optB88-vdW//rev-vdW-DF2 run on C6H6/Ru(10-11), lateral cell area: 1.59 nm² (remark: not checked against measurements) finished: coverage-averaged adsorption energy at 0.6/nm², per adsorbate, negative when stable = -2.42 eV, coverage-averaged adsorption energy at 1.3/nm², per adsorbate, negative when stable = -2.36 eV, coverage-averaged adsorption energy at 1.9/nm², per adsorbate, negative when stable = -2.28 eV, coverage-averaged adsorption energy at 2.5/nm², per adsorbate, negative when stable = -2.19 eV
RPBE//rev-vdW-DF2 run on layer of adsorbed C6H6 on Si-terminated C49 TiSi2(021) (lattice parameters a < c < b), lateral cell area: 1.36 nm² (remark: not checked against measurements) finished: coverage-averaged adsorption energy at 0.7/nm², per adsorbate, negative when stable = 0.18 eV, coverage-averaged adsorption energy at 1.5/nm², per adsorbate, negative when stable = 0.19 eV, coverage-averaged adsorption energy at 2.2/nm², per adsorbate, negative when stable = 0.21 eV, coverage-averaged adsorption energy at 2.9/nm², per adsorbate, negative when stable = 0.27 eV
optB88-vdW//rev-vdW-DF2 run on CH3/Rh(211), lateral cell area: 1.07 nm² finished: coverage-averaged adsorption energy at 0.9/nm², per adsorbate, negative when stable = -2.35 eV, coverage-averaged adsorption energy at 2.8/nm², per adsorbate, negative when stable = -2.34 eV, coverage-averaged adsorption energy at 5.6/nm², per adsorbate, negative when stable = -2.18 eV, coverage-averaged adsorption energy at 7.5/nm², per adsorbate, negative when stable = -2.11 eV, coverage-averaged adsorption energy at 8.4/nm², per adsorbate, negative when stable = -2.01 eV, coverage-averaged adsorption energy at 9.4/nm², per adsorbate, negative when stable = -1.93 eV